First-principles data

| Formula | Symmetry | System | Theory | Result |
|---|---|---|---|---|
| wurtzite ZnO | P63mc, no. 186 | indium-vacancy pair (In_{Zn}–V_{Zn}), charge 0, spin 1/2, about C1 symmetry, nucleus: Zn with 4 O at 1.94 to 2.00 Å, 2.0 Å from the atom with the most spin | DD-PBE0 on HSE06 geometries | quadrupole coupling eQVzz/h of ⁶⁷Zn 16.5 MHz; net spin on the atom (in its Voronoi cell) 0.006 electrons |
| monoclinic Ga1 In1 O4 Zn1 | P2/m, no. 10 | nitrogen interstitial (N_{i}), Ga and Zn ordered in rows, charge +2, spin 1/2, about Cs symmetry, nucleus: Zn with 3 O at 1.94 to 1.96 Å, 2.99 Å from the atom with the most spin, mean of 2 alike | HSE06 hybrid DFT | quadrupole coupling eQVzz/h of ⁶⁷Zn 36.3 MHz; field-gradient asymmetry η 0.28; net spin on the atom (in its Voronoi cell) 0.004 electrons; net s spin on the atom (in its PAW sphere) 0.001 electrons; net p spin on the atom (in its PAW sphere) 0.002 electrons; net d spin on the atom (in its PAW sphere) 0.001 electrons |